| Crystal | Symmetry | Case | Theory | Remark | Result |
|---|---|---|---|---|---|
| α-quartz SiO<sub>2</sub>(0001) with a geminal silanol surface concentration of 9.7 × 10¹⁴ cm⁻² | - | surface O atom (bonded to Si, and to Zr of the adsorbate; accepting an H bond from O; 0.3 Å above the adsorbate-free surface's top heavy atom) beside reacted Zr(NMe2)4 (turned into C8H25N4Zr (with H from the slab, on O)), surface coverage 0.70 nm⁻² | r2SCAN on r2SCAN+rVV10 geometries | other products may be lower | Bader charge of O (ground state) -1.53 e; Bader charge of O (with the core hole, counting its charge) -0.87 e |
| Ir(111) with a quarter monolayer of O adsorbed at fcc hollows in a (2×2) pattern | - | C atom (bonded to 2 H and 2 C; one of 2 alike) of intact adsorbed (1,3-cyclohexadiene)(methylcyclopentadienyl)iridium, surface coverage 0.98 nm⁻² | PBEsol ΔSCF on r2SCAN+rVV10 geometries | not checked against measurements; the hole is probably overscreened in this small cell | core-level C 1s binding-energy shift (relative to C bonded to 2 H and 2 C in gaseous Ir(MeCp)(chd), after adding the adsorbate-free surface's work function) 0.27 eV |
| gas-phase reaction InMe2(NHEt) → InMe2(NH2) + C2H4 | - | - | ωB97M(2)//PBE0-D3(BJ) | not checked against measurements | reaction enthalpy at 298 K 65.5 kJ/mol |
| ZrMoSi | Pnma | r2SCAN structure, axes b < a < c | r2SCAN + SOC + Boltzmann transport with a constant mean free path | not checked against measurements | transverse orbital magnetoresistance Δρ/ρ (averaged over three axes, with field times mean free path at 100 T nm) 4.0 %; transverse orbital magnetoresistance Δρ/ρ (averaged over three axes, with field times mean free path at 1000 T nm) 89 %; longitudinal orbital magnetoresistance Δρ/ρ (averaged over three axes, with field times mean free path at 100 T nm) 1.2 %; longitudinal orbital magnetoresistance Δρ/ρ (averaged over three axes, with field times mean free path at 1000 T nm) 20 % |
| YAl<sub>3</sub>N<sub>4</sub> | Cm | C<sub>N</sub>, ordered alloy, substitution at a 2a site surrounded by 2 aluminum and 2 yttrium atoms, on average 1.99 Å away | hybrid DFT (HSE06) | the host's gap may be too narrow; not checked against measurements | transition level above valence band (+3/+2) 1.41 eV; transition level below conduction band (+3/+2) 2.33 eV; transition level above valence band (0/-1) 2.12 eV; transition level below conduction band (0/-1) 1.62 eV |
| MoF<sub>6</sub>/Cu<sub>2</sub>O(111) adsorption system with a bare substrate | - | associative (non-dissociative) adsorption at 0.81 nm⁻² | rev-vdW-DF2//r2SCAN+rVV10 | not checked against measurements; partly dissociated, with a bond stretched by over 18%; the gap nearly closes, so it's sensitive to the cell and method; distant slab atoms move, so it may depend on the cell's size; the surface is metastable, as it has a lower form | adsorption energy (negative if bound) -1.49 eV |
| bare Ru(0001) slab | - | reaction Ru(EtCp)2 → C14H17Ru* + H* (by C-H scission; Ru(EtCp)2 = bis(ethylcyclopentadienyl)ruthenium) at a full inhibitor layer of HCOOH (bound by HCOOH → CHO2* + ½ H2; 7.6 per nm²), less one molecule per cell,, 1.57 nm² of surface per supercell | optB88-vdW//r2SCAN+rVV10 | not checked against measurements; an unconfirmed saddle | transition-state energy (relative to the separated reactants) 0.75 eV; activation barrier (from the adsorbed state) 1.75 eV; shift of the transition-state energy by the inhibitor (inhibited less uninhibited surface, each at its best site) 2.42 eV |
| B20 CoSi(001)/O/B20 CoSi(001) junction with 15.6 O atoms/nm² | - | bottom-up layer sequence, 0° between close-packed rows | DFT-PBEsol | the same calculation in r2SCAN missed its lab check; an idealized interface; the parted faces rebuild; a lower structure may exist | work of separation (at the weakest cut) 1.09 J/m² |